First-principles data

r²SCAN run on NiPtSi2 in P2_1/m finished: rigidity modulus = 86 GPa, E = 225 GPa
r²SCAN run on SrGa2As2 in P2/m finished: rigidity modulus = 41 GPa, E = 99 GPa
r²SCAN run on Hf4ZrN5 in R3m finished: rigidity modulus = 178 GPa, E = 438 GPa
r2SCAN+U run on Fe2AlO2(BO3) in Pbam finished: rigidity modulus = 66 GPa, E = 176 GPa